Calculated properties

5-layer stack of MoS2 in AbA CaC AbA CaC AcA stacking, sites labeled bottom to top, uppercase for anions and lowercase for cations / rev-vdW-DF2 (remark: not checked against measurements) / lattice constant (fixed at the lone layer's): 3.163 Å / interlayer binding energy (per interface): 22.68 meV/Å² / electrostatic potential step (vacuum above minus below): 62.9 mV / out-of-plane 2D polarization (positive upward): 0.557 pC/m
stack of α-In2Se3-type Ga2Se3 (fourfold side down), α-In2Se3-type Ga2Se3 (fourfold side down) and α-In2Se3-type Ga2Se3 (fourfold side up) (bottom to top) in AbBcA BcCaB CbAaC stacking, sites labeled bottom to top, uppercase for anions and lowercase for cations / r²SCAN+rVV10 (remark: not checked against measurements) / lattice constant (fixed at the lone layer's): 3.776 Å / magnitude of the electrostatic potential step across a lone α-In2Se3-type Ga2Se3 layer on this lattice: 1.285 V / interlayer binding energy (per interface): 16.60 meV/Å² / electrostatic potential step (vacuum above minus below): -1149.1 mV / out-of-plane 2D polarization (positive upward): -10.174 pC/m
5-layer stack of BN in Ab Ca Ac Ba Ab stacking, sites labeled bottom to top, uppercase for anions and lowercase for cations / rev-vdW-DF2 (remark: not checked against measurements) / lattice constant (fixed at the lone layer's): 2.509 Å / interlayer binding energy (per interface): 21.24 meV/Å² / electrostatic potential step (vacuum above minus below): -281.4 mV / out-of-plane 2D polarization (positive upward): -2.492 pC/m
5-layer-thick WSe2 film stacked AbA-BcB-AbA-BaB-AbA, sites labeled bottom to top, uppercase for anions and lowercase for cations / LDA (remark: not checked against measurements) / lattice constant (fixed at the lone layer's): 3.252 Å / electrostatic potential step (vacuum above minus below): -1.1 mV / out-of-plane 2D polarization (positive upward): -0.010 pC/m
4-layer WS2 with AbA CaC BcB CbC stacking, sites labeled bottom to top, uppercase for anions and lowercase for cations / optB86b-vdW (remark: not checked against measurements) / lattice constant (fixed at the lone layer's): 3.168 Å / interlayer binding energy (per interface): 25.16 meV/Å² / electrostatic potential step (vacuum above minus below): 115.4 mV / out-of-plane 2D polarization (positive upward): 1.022 pC/m